DFT results

With r2SCAN, we obtain for one Br atom captured by the N monovacancy in Ti₂N [P4₂/mnm] (Br at a site neighboring 6 Ti) a lowest of the three local vibrational mode energies of Br (host atoms fixed) of 31 meV, a second-lowest of the three local vibrational mode energies of Br (host atoms fixed) of 37 meV and a vibrational quantum hν of Br in a rigid host (stiffest of three modes) of 37 meV. Calculations on the Mg_B-C_B associate in zinc-blende BN (charge 0, Cs symmetry, atom: the defect's C, with 4 N as neighbours) with PBEsol at r²SCAN's lattice yield an Einstein frequency along the stiffest axis (all other atoms fixed) of 1015 cm^-1. Calculations on the reaction Sn(NH2)3* + F* + NH3(g) → Sn(NH2)4* + HF(g) at a top Sn atom (originally bonded to 6 F) on SnF₄(001) surface (1.65 nm² surface cell) with r²SCAN+rVV10 (remark: not checked against measurements; a state may be metastable) yield a reaction energy of the ligand uptake step of 0.12 eV. With LDA, we obtain for ML NbOBr₂ (structure type: NbOI₂) (+2% strain along the halogen-bridge axis with the chain axis fixed, relaxed starting from the polar phase) (remark: not checked against measurements; it has no polar well) a lattice vector length along the metal-oxygen chain axis of 3.814 Å, a lattice constant along the direction of the halogen bridges of 7.041 Å, a vertical centre-to-centre distance between the highest and lowest atoms of 4.12 Å, a M–M bond alternation across the halogen bridges, long minus short of 1.004 Å, a 2D stress σ along the M–O–M chain axis, positive for tension of 0.01 N/m and a 2D stress component along the axis of the halogen bridges, tensile positive of 1.30 N/m. With HSE06, we obtain for interstitial H close to the interface of HfO₂ on the Ga-terminated (001) surface of GaAs (5.4 Å into the GaAs from interface 2, the lower cation-terminated (001) face of GaAs against HfO2, bonded to 1 As + 1 Ga at charge +1, bonded to 1 Ga at charge -1) (remark: one site in one model; its depth differs with its charge; this method missed its lab check; includes rebonding) a ΔQ (+1/-1) of 10.3 amu^½ Å. Calculations on the reaction In-O + CH3OH → In-OCH3 + H-O of one molecule with one In-O bond in vitreous In₂O₃ (one typical reaction site, bond length 2.16 Å, first shell of the attacked In: 6 O, of the leaving O: 4 In at 100°, 110° and 127° to the bond) with PBE0-D3(BJ) on r²SCAN+rVV10 geometries (remark: the same calculation in r2SCAN+rVV10 missed its lab check on reaction energies; a learned potential made the glass; other bonds change too; the search is unsure in glasses with a metal; the molecule falls apart with no barrier; includes a lasting rearrangement of the glass) yield a reaction energy ΔE referenced to the isolated molecule and the bare glass, negative if favorable of 2.76 eV. Calculations on SiHCl₃* → SiHCl₂* + Cl* on CoSi(100) (Co/Si-terminated) with 0.6 nm⁻² of preadsorbed 1,4-diisopropyl-1,4-diazabutadiene (1.56 nm² cell, iPr-dad: 1,4-diisopropyl-1,4-diazabutadiene) with RPBE//rev-vdW-DF2 (remark: not checked against measurements) yield a reaction energy for separately adsorbed reactants and products of -0.01 eV. Calculations on the band of the Si-H stretch of SiH bonded to three Si (2 modes per cell) at the reacting site before the step O-H* + O-MoO2Cl* → (O)2MoO2* + HCl (earlier: MoO2Cl2 binds at O-H and loses Cl as HCl) on fully passivated Si(100)-2×1 with one OH on each dimer atom along one side of the row and one H on each along the other (cell area 1.2 nm²) with PBEsol (remark: another conformer than in r2SCAN+rVV10) yield a harmonic freq. (intensity-weighted avg.) of 2098 cm^-1. Calculations on vacancy-assisted diffusion of substitutional Nb on Ge sites in rutile GeO₂ [P4₂/mnm] (path: the lowest for long-range travel along one line, charge -3) with HSE06 (remark: a rival form or path lies close; not checked against measurements) yield a lowest principal value of the elastic dipole difference, saddle point minus orientation-averaged ground state (positive = expansive) of 2.9 eV, a ΔP_2 (ΔP_1 ≤ ΔP_2 ≤ ΔP_3), principal values of the saddle-point elastic dipole minus the orientation-averaged ground-state dipole, positive = expansive of 15.7 eV and a largest principal value of the saddle-point elastic dipole tensor relative to the orientationally averaged ground-state dipole tensor (positive for lattice expansion) of 17.3 eV. With PBEsol ΔSCF on r²SCAN+rVV10 geometries, we obtain for a Si atom (bonded to 3 C and Cl) of intact adsorbed SiMe3Cl on pristine (10-10) facet of β-phase Si₃N₄ (0.76 nm⁻² coverage) (remark: its lab check passed, but had no case like this; at best metastable, as a reacted form is lower) a Si 2p3/2 binding energy (referenced to the vacuum level of the adsorbate-free surface, calibrated to one measured line) of 107.68 eV and a ΔBE(Si 2p3/2) vs. the substrate peak of 0.41 eV. Calculations on the gas-phase dissociation MoO2Cl2(thf)⁺ (in loosely held pieces) → MoOCl2(thf)⁺ + O (thf: tetrahydrofuran) with ωB97M-V//ωB97X-D3(BJ) (remark: not checked against measurements) yield a ΔE of dissociation at 0 K of 3.18 eV. With PBEsol on HSE06 geometries, we obtain for the Si_C-B_C associate in 4H-SiC [P6₃mc] (4H polytype, charge 0, spin 1/2, on the quasi-cubic site of C and the quasi-cubic site of C, about C1 symmetry, nucleus: Si with 3 C at 1.87 to 1.88 Å and 1 Si at 2.20 Å, 4.91 Å from the atom with the most spin) (remark: the isotropic part lacks core polarization) an isotropic ²⁹Si hyperfine parameter A_iso of -28.6 MHz and a ²⁹Si anisotropic hyperfine parameter b (with A∥ = a + 2b) of -8.32 MHz. With LAK on r²SCAN geometries, we obtain for a Zn atom (bonded to 4 O; 3.72 Å from the defect) at an O vacancy (charge 0; the missing O was bonded to 1 Ga and 2 Zn; nearest metals Ga at 1.5 Å, Zn at 1.6 Å, Zn at 2.5 Å, Ga at 3.2 Å and Ga at 3.5 Å) in amorphous Ga-Zn-O with Ga:Zn = 5:1 (remark: such values missed their lab check; a learned potential made the glass) a nuclear quadrupole coupling constant C_Q of ⁶⁷Zn of -20.4 MHz. With r²SCAN with HSE06 band edges, we obtain for Pt_Ti in tetragonal PbTiO₃ (μ_i = μ_i(pure element) for every species) (remark: not checked against measurements) an E_form (E_F at midgap) of 9.18 eV and a thermodynamically stable charge state at E_F = E_VBM + E_g/2 of 0.00 e. With DD-RSH-CAM, we obtain for Ta_Zn in sphalerite (ZnS) a maximum stable charge state, q_max of 3 e and a minimum stable charge state of 0.00 e. With rev-vdW-DF2//r²SCAN+rVV10, we obtain for the reaction NH2(g) + H* → NH3(g) (abstraction by a radical) at a surface N atom on AlN(000-1) covered with H (three in four outer atoms covered by H, A = 1.00 nm²) (remark: not checked against measurements) an energy of adsorption of the unreacted species (exothermic taken as negative) of -0.69 eV, a reaction energy from separated reactants to separated products of -0.24 eV, a pre-desorption reaction energy E_rxn (vs. separated reactants) of -0.66 eV and a ΔE_des (gaseous product) of 0.42 eV. With ωB97M-V//ωB97X-D3(BJ), we obtain for the gas-phase reaction Co(CF₃)(CO)₃⁻ → Co(CO)₃⁻ + CF₃ (remark: not checked against measurements; far from the other functionals; the double hybrid and the other functionals disagree) a ΔE of dissociation at 0 K of 2.96 eV. Calculations on an O atom (bonded to 2 In and 1 Ga; to 3 In and 1 Ga without the defect; 3.18 Å from the defect) at interstitial H (charge +1; as a hydroxyl; nearest metals Zn at 2.3 Å, Zn at 2.5 Å, In at 2.6 Å, In at 2.8 Å and In at 2.8 Å) in amorphous In-Ga-Zn oxide (In:Ga:Zn = 3:1:1) with HSE06 on r²SCAN geometries (remark: such values missed their lab check; a learned potential made the glass; includes a lasting rearrangement of the glass) yield a nuclear quadrupole coupling constant C_Q of ¹⁷O of 4.87 MHz. Calculations on a C atom (in C9H17N2Zr; bonded to 3 H and N; one of 4 alike) of reacted ZrCp(NMe2)3 (split into C9H17N2Zr (on Ir) and C2H6N (on Ir)) on bare Ir(111) (coverage 0.98 per nm²) with r²SCAN ΔSCF on r²SCAN+rVV10 geometries (remark: not checked against measurements; other products may be lower) yield a C 1s BE shift (adsorbate-free surface WF added, ref. C bonded to 3 H and N in ZrCp(NMe2)3 gas) of -0.06 eV. With HISS, we obtain for an H interstitial near the Al₂O₃/Al₀.₂₅Ga₀.₇₅N(0001) interface (depth 5.1 Å in amorphous Al₂O₃ from interface 1 (Ga-polar (0001) Al₀.₂₅Ga₀.₇₅N/a-Al₂O₃), q = +1: bonded to 1 O, q = -1: bonded to 2 Al) (remark: one site in one model; a metastable level in HSE06; the H stays a proton, with its electrons on the stack's own atoms; its depth differs with its charge; the same calculation in HSE06 missed its lab check) a 0/-1 CTL relative to the Al₀.₂₅Ga₀.₇₅N VBM of 1.90 eV. With PBEsol on HSE06 geometries, we obtain for the Y_Al-Y_Al associate in sapphire (Al₂O₃) (charge -1, spin 1/2, about C1 symmetry, nucleus: Y with 7 O at 2.09 to 3.02 Å, part of the defect, 3.25 Å from the atom with the most spin) an integrated spin magnetization in the atom's Voronoi volume of 0.223 electrons. Calculations on a Ga atom (neighbours O at 1.82, 1.86, 1.87 and 1.94 Å; nearest metal Ga at 2.99 Å; 4.05 Å from the defect) at an O vacancy holding one H (charge 0; as H on metal; the missing O was bonded to 3 Ga; nearest metals Ga at 2.1 Å, Ga at 2.3 Å, Ga at 2.5 Å, Ga at 3.2 Å and In at 3.4 Å) in amorphous In-Ga-O with In:Ga = 1:5 with r2SCAN (remark: a learned potential made the glass; this form is never the stable one in HSE06) yield a s contribution to the local spin moment in the PAW sphere of 0.013 electrons, a p-electron spin moment of the atom within its PAW sphere of 0.018 electrons and a l = 2 spin population in the atom's PAW augmentation sphere of 0.010 electrons. Calculations on the gas-phase reaction ReCl₅ + H₂O₂ → Re(OOH)Cl₄ + HCl with ωB97M-V//ωB97X-D3(BJ) (remark: this method missed its lab check on transition metals' reaction enthalpies; strong spin-orbit coupling is left out) yield a molar reaction enthalpy Δ_rH at T = 298 K of -19.3 kJ/mol, a reaction Gibbs free energy (T = 100 °C, p = 1 bar) of -14.1 kJ/mol, a reaction Gibbs free energy (T = 200 °C, p = 1 bar) of -12.8 kJ/mol, a reaction Gibbs free energy (T = 300 °C, p = 1 bar) of -11.6 kJ/mol and a reaction Gibbs free energy (T = 400 °C, p = 1 bar) of -10.6 kJ/mol. Calculations on substitutional Pt on the W site in amorphous W₅₀Si₂₀N₃₀ (mean of the per-site values) with PBEsol on r²SCAN geometries (remark: not checked against measurements; a learned potential made the glass; sites were chosen for an easy hop of the host's atom) yield a barrier to jump into a neighbouring W vacancy of 0.49 eV. Calculations on the Hᵢ-Mg_In associate in ZB InP (charge 0, C3v symmetry, atom: the defect's Mg, with 1 H and 3 P as neighbours) with r2SCAN (remark: the cell may be too small) yield an Einstein frequency along the stiffest axis (all other atoms fixed) of 317 cm^-1, a single-atom vibrational frequency along the axis of intermediate stiffness with all other atoms frozen of 316 cm^-1 and an Einstein-oscillator wavenumber ν̃_E for one atom vibrating along its axis of smallest force constant in an otherwise rigid lattice of 172 cm^-1. With PBEsol, we obtain for the band of the C-H stretch of CH bonded to two C and O (2 modes per cell) at the reacting site after the step O-SiMe3* + [AlMe2(OiPr)]2 → O-Al2Me3(OiPr)2* + SiMe4 (earlier: SiMe3(NMe2) binds at O-H and loses NMe2 as HNMe2) on α-cristobalite SiO2(101) with 4.9 single silanols per nm² (1.6 nm² cell) (remark: not checked against measurements; the product may have lower forms; rough, from few k-points) a per-cell infrared absorption intensity summed over x and y in the surface plane of 1.3 km/mol. With r²SCAN-D4//ωB97X-D3(BJ), we obtain for the vapor-phase conversion of ReF₆ and AlI₃ into ReF₅I and AlFI₂ by exchange of ligands (remark: not checked against measurements; strong spin-orbit coupling is left out) a relative enthalpy of the transition state at 298 K, doublet path, step 1/2, versus separated reactants of -1.9 kJ/mol. Calculations on the O atom (of those within 4 Å) whose 1s level changes most at an O vacancy holding one H (charge -1; with two electrons trapped on metals) in amorphous multicomponent oxide with In, Ga and Zn cations in a mole ratio of 1:1:2 with LAK on r²SCAN geometries (remark: such values missed their lab check; a learned potential made the glass; most sites may ionize in a larger cell; some sites include a lasting rearrangement of the glass; most sites are probably less stable than at charge +1) yield an average absolute ¹⁷O quadrupole coupling constant C_Q for 29 sites of 3.32 MHz, a minimum magnitude of the ¹⁷O quadrupolar coupling constant C_Q over 29 sites of 1.07 MHz, an unsigned ¹⁷O QCC (C_Q), max. over 29 sites of 5.12 MHz, a site-to-site variation in the absolute ¹⁷O quadrupole coupling constant C_Q (1σ, 29 sites) of 1.16 MHz, a mean absolute ¹⁷O NQCC (C_Q) for the 3 sites with a first coordination shell of 1 Ga and 2 Zn of 3.64 MHz and a mean absolute ¹⁷O NQCC (C_Q) for the 3 sites with a first coordination shell of 1 Ga and 3 Zn of 2.67 MHz. With r²SCAN+rVV10//rev-vdW-DF2, we obtain for Hf(CH₃)(ads) → Hf(ads) + CH₃(ads) on HfN(100) with mixed Hf/N termination (remark: the same calculation in rev-vdW-DF2 missed its lab check) an E_a from the adsorbed reactant of 1.10 eV. Calculations on Si_Hf in HfZrO₄ [Pc] (spin-polarized, total moment 1 μB at charge state +1 and 0 μB at charge state 0) with DD-r²SCAN (remark: it has rearranged away from the named sites; from an extrapolated curve; such barriers missed their lab check, and real ones can be far lower) yield a Marcus barrier for electron capture in charge state +1 of 1.85 eV. With r²SCAN on r²SCAN+rVV10 geometries, we obtain for the reaction Ti-O + NH3 → Ti-NH2 + H-O of one molecule with one Ti-O bond in vitreous SrTiO₃ (search over bonds of this kind, lowest result) (remark: the same calculation in r2SCAN+rVV10 missed its lab check on reaction energies; a learned potential made the glass; the search is unsure in glasses with a metal; the attacked bond doesn't fully break) a reaction energy ΔE referenced to the isolated molecule and the bare glass, negative if favorable of 0.22 eV. Calculations on a surface Co atom (bonded to 9 Co, and to Ta of the adsorbate; 0.2 Å below the adsorbate-free surface's top heavy atom) beside the adsorbed product of the step TaCl5 → TaCl4* + Cl* on bare Co(0001) slab (1.19 nm⁻² coverage) with r²SCAN ΔSCF on r²SCAN+rVV10 geometries (remark: its lab check passed, but had no case like this; the product may have lower forms; about the mean of a spin-split line) yield a ΔBE(Co 2p3/2) vs. the substrate peak of 0.29 eV, an initial-state Co 2p3/2 chemical shift referenced to the substrate signal of 0.10 eV and a final-state term of ΔE_B(Co 2p3/2) relative to the substrate peak of 0.19 eV.